Mo [Im-3m], Mn substituting for Mo, 1 in 32 by r2SCAN meta-GGA (remark: doubtful: it includes the strain energy of another functional's geometry) => energy of substitution 0.3 eV